Computed values

Q: What does r2SCAN+U give for TlNiInI6 in P4/nbm?
A: The formation enthalpy is -0.35 eV/atom.

Task: estimate the r²SCAN result for Sr2Mn3ZnGe4 in P-4m2.
Answer: formation enthalpy -0.49 eV/atom

Task: estimate the r²SCAN result for Ag2HgMoS4 in I-42m.
Answer: formation enthalpy -0.27 eV/atom

Q: What does HSE give for Y5AsP3 in R3m?
A: The formation enthalpy is -1.60 eV/atom.

Q: What does r²SCAN give for V3In2Sn5 in P-1?
A: The formation enthalpy is -0.03 eV/atom.

Q: What does r²SCAN give for ScFeAsTe in P3m1?
A: The formation enthalpy is -0.75 eV/atom.

Q: What does r2SCAN+rVV10 give for NaAgPdSe2 in Cmc21?
A: The formation enthalpy is -0.57 eV/atom.

Task: estimate the r2SCAN+rVV10 result for TcClF3 in I4mm.
Answer: formation enthalpy -1.94 eV/atom

Task: estimate the HSEsol result for chalcopyrite zinc germanium arsenide.
Answer: formation enthalpy -0.22 eV/atom
When it is measured, the formation enthalpy is -0.19 eV/atom.

Q: What does r²SCAN give for Ni2Pd3 in P4/nmm?
A: The formation enthalpy is 0.03 eV/atom.

Q: What does r²SCAN give for MnFe2 in Fd-3m?
A: The formation enthalpy is 0.13 eV/atom.

Q: What does r2SCAN+rVV10 give for FeIrGa in Pnma?
A: The formation enthalpy is -0.29 eV/atom.

Task: estimate the r²SCAN result for Si8C7ONH in R3m.
Answer: formation enthalpy -0.57 eV/atom

Q: What does r²SCAN give for MgNiAl5 in Pmma?
A: The formation enthalpy is -0.23 eV/atom.

Task: estimate the r²SCAN result for Fe3Pd2Pt in P4/mmm.
Answer: formation enthalpy -0.19 eV/atom

Task: estimate the r²SCAN result for VRu3Si2 in Cmcm.
Answer: formation enthalpy -0.64 eV/atom

Task: estimate the r²SCAN result for cobalt disulfide in P63/mmc.
Answer: formation enthalpy -0.35 eV/atom
As measured, CoS2 (cubic, Pa-3) has a formation enthalpy of -134 kJ/mol.

Q: What does r2SCAN+U give for LaTi3O6 in P63/mcm?
A: The formation enthalpy is -3.18 eV/atom.

Task: estimate the r2SCAN+U result for SrLa2GeO6 in P21/c (ISPIN = 1).
Answer: formation enthalpy -3.12 eV/atom

Q: What does r2SCAN+rVV10 give for Ni2MoSe5 in P-3m1?
A: The formation enthalpy is -0.34 eV/atom.

Q: What does r2SCAN+rVV10 give for ScTiSbO6 in Pnc2?
A: The formation enthalpy is -2.87 eV/atom.

Task: estimate the r²SCAN result for strontium molybdate(IV) in P63/mmc.
Answer: formation enthalpy -2.60 eV/atom
Measurements on SrMoO3 (Pm-3m) find a formation enthalpy of -306 kcal/mol, or -2.65 eV/atom (298 K).

Task: estimate the r²SCAN result for Ba3MoS6 in Cm.
Answer: formation enthalpy -1.69 eV/atom

Q: What does r2SCAN+U give for Cu5Al3Cr2O10 in C2/m?
A: The formation enthalpy is -2.13 eV/atom.